Simulation summary

Compound, Symmetry, Functional, Energy offset between the first and second valence bands [eV]
RbK4CuO2Se, #123, r2SCAN+rVV10, 0.00
ThP2N4, #5, r2SCAN, 0.75
AgBS2, #15, r2SCAN+rVV10, 0.82
Sr2ScGaSe5, Cmc21, r2SCAN+rVV10, 0.01
C12H12N2O5, #2, r2SCAN+rVV10, 0.00
C2H4AlCl4Cu, #33, r2SCAN+rVV10, 0.00
Cs2BeF4, #62, r2SCAN, 0.00
TlYCl4, C2/c, r2SCAN+rVV10, 0.22
Cs2CaGeCl6, #225, r2SCAN+rVV10, 1.24
Cs2Pb(SeO3)2, #166, r2SCAN, 0.54
C7H16N2O4, #4, r2SCAN+rVV10, 0.00
BaYGa3O7, Cmm2, r2SCAN, 0.00